Ca2ScTaO6 [P4/mmm] / DFT (LDA) / computed bandgap energy 2.63 eV